Computed values

IrPtRu2Ni4Si4 [I4mm] by DFT-PBEsol (remark: doubtful: the cell and its end members may not have kept one structure) -> formation energy referenced to the P4mm phases of PtRuNi2Si2 and IrRuNi2Si2 -1.453 meV per atom